Computed values

lithium indium yttrium selenide Li2InYSe4 (P2/m)
functional: DFT-PBEsol
remark: doubtful
static dielectric constant: 26